Simulation summary

GaTiVO$_6$ in P4$_2$nm, tetragonal; r2SCAN shifted to the HSE06 gap; refractive index at 589 nm (E ⊥ c) 2.78; c-axis refractive index at 589 nm 2.87
Pb$_2$VO$_2$F$_5$ in P$\bar{1}$, triclinic; r2SCAN shifted to the HSE06 gap; index of refraction at 52° to the b-axis for a wavelength of 589 nm 1.88; refractive index (589 nm, 32° from c) 1.98; 589 nm refractive index along an indicatrix axis inclined at 21° to a 2.14
CaB$_2$C$_2$ in I4/mcm, tetragonal; r2SCAN shifted to the HSE06 gap; refractive index at 589 nm (E ⊥ c) 7.13; c-axis refractive index at 589 nm 4.77
C22H20Ag2F6N4O6S2 in P-1; r2SCAN+rVV10 shifted to the HSE06 gap; refractive index (589 nm, 36° from c) 1.59; 589 nm refractive index along an indicatrix axis inclined at 12° to a 1.74; refractive index (589 nm, 54° from c) 1.92